Computed values

A Cl atom (bonded to Al, and to Si of the surface; one of 2 alike) of intact adsorbed AlCl3 on bare Si(100), with buckled dimers (p(2×2)) (coverage 0.85 per nm²) was studied in r²SCAN+rVV10, where its bond distance R(Cl–Al) equals 2.30 Å, its adsorbate–substrate bond distance d(Cl–Si) equals 2.38 Å and its perpendicular height above the outermost heavy atom of the adsorbate-free substrate equals 1.8 Å.